Q: What does r2SCAN give for the (100) face of thallium copper titanium telluride (TlCuTiTe3) (P2_1/m)?
A: The ionization energy is 3.76 eV.

Task: estimate the r2SCAN+rVV10 with HSE06 band edges result for Pnma SrZrO3(010) on P42/nmc ZrO2(001), fit 2.
Answer: VBO (SrZrO3 relative to ZrO2) 1.15 eV and CBO (SrZrO3 relative to ZrO2) 0.759 eV

Q: What does r2SCAN+rVV10 give for Re(0001) on Mo2N(100) (anti-anatase structure)?
A: The W_sep is 4.29 J/m², the work of adhesion W_ad (at most 2γ_metal) is 4.29 J/m², the equilibrium contact angle is 70.2 ° and the metal–substrate distance is 2.15 Å.

Task: estimate the r2SCAN result for titanium tantalum carbide (Ti3Ta5C4) (R3m).
Answer: formation energy -0.61 eV atom⁻¹